Calculations on neutral antisite carbon on the silicon sublattice (site 1 of 3) in SnSi5C6 (C2, monoclinic) (cell size N_atoms = 36) with DFT-PBE yield a calculated maximum gap around the Fermi energy of 1.414 eV and a calculated energy of the lowest unoccupied state relative to the highest occupied state of 1.414 eV.
Calculations on neutral antisite zinc on the mercury sublattice in Zn3HgSe2Te2 (Pmm2, orthorhombic) (cell size N_atoms = 32) with SCAN yield a calculated maximum gap around the Fermi energy of 0.699 eV and a calculated energy of the lowest unoccupied state relative to the highest occupied state of 0.699 eV.
With PBEsol0, we obtain for gallium monoarsenide (P3m1, trigonal) a calculated maximum gap around the Fermi energy of 2.129 eV and a calculated energy of the lowest unoccupied state relative to the highest occupied state of 2.129 eV. Experiment gives GaAs (phase not stated) a band gap of 1.43 eV (E0 gap).
Calculations on Mg9Te8S (Cm, monoclinic) (mid pair) with LAK yield a calculated maximum gap around the Fermi energy of 3.214 eV and a calculated energy of the lowest unoccupied state relative to the highest occupied state of 3.214 eV.